First-principles data

CCSD(T)//ωB97X-D3(BJ) run on ion-pair production in the gas phase (e + NbI₃ → NbI₂⁺ + I⁻ + e) (remark: not checked against measurements) finished: thermochemical threshold energy at 0 K = 7.61 eV